Computed values

formula & space group & method & result & lab value \\
\hline
orthorhombic Ag1 Sr2 Zn1 & #38 & r2SCAN & atomic volume 31.6 Å^3/atom & - \\
anhydrite (CaSO$_4$) & - & r2SCAN & shear modulus G 34 GPa; Young's modulus of elasticity 87 GPa & shear modulus = 33.6 GPa (anhydrite), Young's modulus = 87 GPa (anhydrite) \\
Ruddlesden-Popper Ba$_2$ZrO$_4$ & - & PBEsol & formation energy -3.18 eV atom⁻¹ & - \\
trigonal Sb4 Si1 Te7 & #164 & r²SCAN+D4 & shear modulus G 22 GPa; Young's modulus of elasticity 52 GPa & - \\
rhombohedral Ge3 Na1 Sb1 Te5 & #160 & r²SCAN+rVV10 & calculated density 5.84 g/cc; E$_{compound}$ − E$_{competing}$ phases 30 meV/atom; cohesive energy of the solid 3.09 eV atom⁻¹ & - \\
trigonal Ca3 Cu2 Mg2 P4 & #164 & r2SCAN & bulk elastic modulus 71 GPa & - \\
monoclinic C3 Nb2 Zr1 & #12 & r2SCAN & net magnetization 0.00 μ_B/atom & - \\
orthorhombic Al1 Gd1 Pd1(1 0 0) surface & #62 & r2SCAN & surface energy per unit area 1.38 J/m2 & - \\
monoclinic As3 Sb1 Sn2 Zn2 & #5 & HSE06 & theoretical band gap 0.51 eV & - \\
BaIn2Te4 & I422 & r²SCAN+rVV10 & net magnetization 0.00 μ_B/atom & - \\
hexagonal Ga2 Ho1(10$\bar{1}$1) surface & #191 & r2SCAN & surface energy per unit area 1.14 J/m2 & - \\
HfVO4 & P2/c & r2SCAN & shear modulus G 103 GPa; Young's modulus of elasticity 271 GPa & - \\